{"formula": "SrIrGe3 (strontium iridium germanide)", "sg": "I4mm", "case": "+1.5% [110] uniaxial strain", "xc": "optB88-vdW", "average DOS within approximately ±0.2 eV of the Fermi level [states/eV per atom]": 0.336}
{"formula": "Co-Pt-Cu compound Co2Pt2Cu3", "sg": "C2/m", "xc": "HSEsol", "average DOS within approximately ±0.2 eV of the Fermi level [states/eV per atom]": 0.312, "spin polarization near EF [%]": -25.67, "largest local spin magnetic moment μ_spin [μB]": 2.367}
{"formula": "CaFe2Si2 (calcium iron silicide)", "sg": "I4/mmm", "case": "uniaxial ε_[001] = -3%, ε⊥ = 0", "xc": "DFT (r2SCAN)", "average DOS within approximately ±0.2 eV of the Fermi level [states/eV per atom]": 0.420, "spin polarization near EF [%]": 46.17, "largest local spin magnetic moment μ_spin [μB]": 2.198}
{"formula": "Ti-V-W compound TiV2W", "sg": "Immm", "case": "-3% equibiaxial strain in (100)", "xc": "DFT (PBEsol)", "average DOS within approximately ±0.2 eV of the Fermi level [states/eV per atom]": 1.398, "Fermi-surface average of vF [10⁵ m/s]": 3.079, "elastic strain energy [meV per atom]": 26.58, "avg. in-plane stress (+ = tension) [GPa]": -9.637}
{"formula": "Ti-Ir-Ni compound Ti4IrNi3", "sg": "R-3m", "case": "+1.6% equibiaxial strain in (0001)", "xc": "DFT (r2SCAN)", "average DOS within approximately ±0.2 eV of the Fermi level [states/eV per atom]": 1.192, "elastic strain energy [meV per atom]": 5.327, "avg. in-plane stress (+ = tension) [GPa]": 3.912}
{"formula": "Mo1 S4 Se2 Ta2", "sg": "P-6m2", "case": "ε_biax = +3% in the (0001) plane, all other strains zero", "xc": "r2SCAN+rVV10", "average DOS within approximately ±0.2 eV of the Fermi level [states/eV per atom]": 0.596, "elastic strain energy [meV per atom]": 26.95, "avg. in-plane stress (+ = tension) [GPa]": 6.787}
{"formula": "Ta-Co-Al compound TaCo4Al3", "sg": "I4/mmm", "xc": "DFT-LDA", "average DOS within approximately ±0.2 eV of the Fermi level [states/eV per atom]": 0.610, "spin polarization near EF [%]": 17.58, "largest local spin magnetic moment μ_spin [μB]": 0.441, "MCA energy (positive for easy-axis anisotropy) [meV per atom]": 0.037, "K_MCA (> 0 for an easy axis) [MJ/m³]": 0.496, "local orbital moment on the most magnetic species [μB]": 0.019}
{"formula": "B11 TiAg", "sg": "P4/nmm", "case": "-1.6% uniaxial strain along [110]", "xc": "rev-vdW-DF2", "remark": "doubtful", "average DOS within approximately ±0.2 eV of the Fermi level [states/eV per atom]": 0.560, "Fermi-surface average of vF [10⁵ m/s]": 3.108}
{"formula": "Mo-Ir-Co-Al compound MoIrCo5Al", "sg": "Amm2", "case": "-1.5% equibiaxial strain in (100)", "xc": "DFT (PBEsol)", "remark": "doubtful: the average over energy may be far from the value at the Fermi level itself, and can even change the other way", "average DOS within approximately ±0.2 eV of the Fermi level [states/eV per atom]": 1.196}
{"formula": "Fe-Co-Pt compound FeCoPt5", "sg": "R3m", "case": "+1.5% [0001] uniaxial strain", "xc": "DFT (PBEsol)", "average DOS within approximately ±0.2 eV of the Fermi level [states/eV per atom]": 0.990, "spin polarization near EF [%]": -23.24, "largest local spin magnetic moment μ_spin [μB]": 2.932, "elastic strain energy [meV per atom]": 2.772, "applied uniaxial stress (σ > 0 for tension) [GPa]": 4.444}
{"formula": "Al3 As1 N2", "sg": "I-4m2", "case": "-1.5% equibiaxial strain in (001)", "xc": "r2SCAN+D4", "average DOS within approximately ±0.2 eV of the Fermi level [states/eV per atom]": 0.077}
{"formula": "Fe6GaGe (iron gallium germanide)", "sg": "P-6m2", "case": "-2% equibiaxial strain in (0001)", "xc": "WC", "average DOS within approximately ±0.2 eV of the Fermi level [states/eV per atom]": 0.680, "spin polarization near EF [%]": -13.05, "largest local spin magnetic moment μ_spin [μB]": 2.171}